compound; system; functional; remark; mean length of the stretching bonds [Å]
otherwise hydrogen-saturated 2×1 silicon (001) surface; "band of the symmetric B-Cl stretch of Cl bonded to B (mixed with the motion of the slab's own bonds; Si-B stretch of B bonded to two Cl and Si; one mode per cell) at the reacting site after the step BCl3(g) → BCl2* + Cl* (at the two atoms of one dimer (bare Si and bare Si)), cell area 2.4 nm²"; rev-vdW-DF2; the product may have lower forms; 1.756